* tetragonal ordered Mg₀.₂Hg₀.₈S (I-4m2, no. 119): PBE0 calculated band gap 1.58 eV
* ScInO3 (R3c): PBEsol calculated direct gap Eg,dir 2.848 eV
* hexagonal Zn₃Au (P-6m2, no. 187): PBEsol lowest ω_opt(Γ) (< 0 if imaginary) 67.48 1/cm
* tetragonal Cu₂LiNaSe₂ (P4mm, no. 99), +3% axial strain in the [001] direction: MACE-MPA-0 (machine-learned potential) energy relative to the unstrained structure 0.845 meV per atom, uniaxial tensile stress (negative in compression) 0.437 GPa